crystal & space group & case & functional & adhesion energy per unit area on Cu(001) calculated with r2SCAN+rVV10 [J/m²] \\
\hline
dysprosium ruthenium silicide (DyRu2Si2) & #139 & partner: Cu(001) & r2SCAN+rVV10 & 2.97 \\
CaErIr2 & P4/mmm & partner: Cu(001) & r2SCAN+rVV10 & 4.42 \\